Calculated properties

We ran PBEsol on diffusion of the pair of substitutional P and a vacancy on Si sites along the (113) twin boundary in C54 TiSi2 (axis convention a < b < c (shortest to longest)) (remark: not checked against measurements) and found that its segregation energy from the same defect in bulk TiSi2 (negative if bound) is -1.94 eV.